Simulation summary

Formula; Space group; Method; Frequency of the lowest Γ-point optical mode (negative values denote imaginary frequencies) [cm^-1]
tetragonal AgLi₂PS₄; #121; PET-OMat-S (machine-learned potential); 55.17
tetragonal Cu₂SiTi; #123; HSEsol; 122.0